| Crystal | Symmetry | System | Theory | Result |
|---|---|---|---|---|
| Co21Ge2B6 | Fm-3m | (111) surface, ending in 3 Co over 3 Co and 3 B | DFT-r2SCAN | outer atoms move out from slab middle (Co) -0.04 Å |
| (100) monoclinic La₂SiO₅ surface | P2₁/c, No. 14 | terminated by O over La | DFT-r2SCAN | outer atoms move out from slab middle (O) -0.33 Å |
| (103) tetragonal Sr₃In₂O₆ surface | I4/mmm, No. 139 | terminated by Sr over 2 O | DFT-r2SCAN | outer atoms move out from slab middle (Sr) -0.25 Å |
| (0001) rhombohedral KYbS₂ surface | R3̄m, No. 166 | terminated by half a layer of K over S | DFT-r2SCAN | outer atoms move out from slab middle (K) -0.33 Å |
| (001) tetragonal CaNi₅Ge₃ surface | P4/mbm, No. 127 | terminated by half a layer of Ca over Ge | DFT-r2SCAN | outer atoms move out from slab middle (Ca) -0.29 Å |
| (110) tetragonal C₄H₆AgN₃ surface | I4̄2d, No. 122 | terminated by H over H, half a layer of C, H, N, C, H, CN, half a layer of C, NH, AgH and H | r2SCAN+rVV10 | outer atoms move out from slab middle (H) 0.03 Å |
| (011̄2) ilmenite NiTiO₃ surface | R3̄, No. 148 | terminated by O over O and NiTi | r2SCAN+U | outer atoms move out from slab middle (O) -0.04 Å |
| L12 NbZn3 | Pm-3m | (110) surface, ending in half a plane of Zn over NbZn | DFT-r2SCAN | outer atoms move out from slab middle (Zn) -0.18 Å |
| (010) orthorhombic Cs₅Cd₂Tl₁₁ surface | Amm2, No. 38 | terminated by half a layer of Cs over half a layer of Cs and 2 Tl | DFT-r2SCAN | outer atoms move out from slab middle (Cs) -0.02 Å |
| (010) monoclinic SrSeO₃ surface | P2₁/m, No. 11 | terminated by O over SrSeO | DFT-r2SCAN | outer atoms move out from slab middle (O) -0.23 Å |
| CoAlSi | P21/m | (010) surface, ending in CoAlSi over CoAlSi | DFT-r2SCAN | outer atoms move out from slab middle (Co) -0.03 Å; outer atoms move out from slab middle (Al) 0.06 Å; outer atoms move out from slab middle (Si) 0.07 Å |
| (011̄2) rhombohedral Mg₂NiCu₃ surface | R3̄m, No. 166 | terminated by half a layer of Cu over Mg | DFT-r2SCAN | outer atoms move out from slab middle (Cu) -0.14 Å |